ZrAgSn₂ intermetallic in P4/nmm, #129 | PBEsol+SOC | superconducting temperature at other mu star (0.10) 0.52 K | superconducting temperature at other mu star (0.16) 0.00 K
L12 Rh₃Nb | r2SCAN | superconducting temperature at other mu star (0.10) 0.00 K | superconducting temperature at other mu star (0.16) 0.00 K
zirconium oxide (Zr₆O) in P3̄1m, #162 | r2SCAN | superconducting temperature at other mu star (0.10) 0.71 K | superconducting temperature at other mu star (0.16) 0.00 K
molybdenum cobalt boride (Mo₂CoB₂) in Immm, #71 | r2SCAN | superconducting temperature at other mu star (0.10) 0.57 K | superconducting temperature at other mu star (0.16) 0.00 K
zirconium telluride (ZrTe₄) in P4/mcc, #124 | r2SCAN | superconducting temperature at other mu star (0.10) 0.00 K | superconducting temperature at other mu star (0.16) 0.00 K
YbCuAl intermetallic in P6̄2m, #189 | r2SCAN | superconducting temperature at other mu star (0.10) 0.00 K | superconducting temperature at other mu star (0.16) 0.00 K
Y₄Mg₃In intermetallic in R3̄m, #166 | r2SCAN | superconducting temperature at other mu star (0.10) 0.00 K | superconducting temperature at other mu star (0.16) 0.00 K
platinum telluride (PtTe) in R3̄m, #166 | PBEsol+SOC | superconducting temperature at other mu star (0.10) 0.79 K | superconducting temperature at other mu star (0.16) 0.18 K
rock-salt HfN in Fm-3m | r2SCAN | superconducting temperature at other mu star (0.10) 16 K | superconducting temperature at other mu star (0.16) 10 K
niobium selenide (Nb₂Se) in C2/m, #12 | r2SCAN | superconducting temperature at other mu star (0.10) 4.5 K | superconducting temperature at other mu star (0.16) 2.0 K
Pd6AlSe2 in I4mm | r2SCAN | superconducting temperature at other mu star (0.10) 1.2 K | superconducting temperature at other mu star (0.16) 0.37 K
monoclinic Pt₃Si | r2SCAN | superconducting temperature at other mu star (0.10) 0.00 K | superconducting temperature at other mu star (0.16) 0.00 K
scandium telluride (ScTe₂) in Immm, #71 | PBEsol+SOC | superconducting temperature at other mu star (0.10) 0.60 K | superconducting temperature at other mu star (0.16) 0.00 K
barium platinum silicide (BaPtSi) in P2₁3, #198 | PBEsol+SOC | superconducting temperature at other mu star (0.10) 0.00 K | superconducting temperature at other mu star (0.16) 0.00 K
In₅Bi₃ intermetallic in I4/mcm, #140 | PBEsol+SOC | superconducting temperature at other mu star (0.10) 4.4 K | superconducting temperature at other mu star (0.16) 3.1 K
SrPtIn₂ intermetallic in Cmcm, #63 | r2SCAN | superconducting temperature at other mu star (0.10) 0.10 K | superconducting temperature at other mu star (0.16) 0.00 K
Ba4PtGa3 in Pmm2 | PBEsol+SOC | superconducting temperature at other mu star (0.10) 3.5 K | superconducting temperature at other mu star (0.16) 2.1 K
Sc₈C₃N in R3̄m, #166 | r2SCAN | superconducting temperature at other mu star (0.10) 0.00 K | superconducting temperature at other mu star (0.16) 0.00 K
Sr2Pd3CuGe4 in P-4m2 | r2SCAN | superconducting temperature at other mu star (0.10) 3.4 K | superconducting temperature at other mu star (0.16) 1.7 K
Mo₅B₂P in I4/mcm, #140 | r2SCAN | superconducting temperature at other mu star (0.10) 16 K | superconducting temperature at other mu star (0.16) 11 K
SrPdZn in Pnma | r2SCAN | superconducting temperature at other mu star (0.10) 0.00 K | superconducting temperature at other mu star (0.16) 0.00 K
yttrium platinum antimonide (YPt₅Sb) in P4/mmm, #123 | r2SCAN | superconducting temperature at other mu star (0.10) 0.00 K | superconducting temperature at other mu star (0.16) 0.00 K
CaAuIn₂ intermetallic in Cmcm, #63 | r2SCAN | superconducting temperature at other mu star (0.10) 0.00 K | superconducting temperature at other mu star (0.16) 0.00 K
Sc₃AgGa₅ intermetallic in P6̄2m, #189 | r2SCAN | superconducting temperature at other mu star (0.10) 8.0 K | superconducting temperature at other mu star (0.16) 4.8 K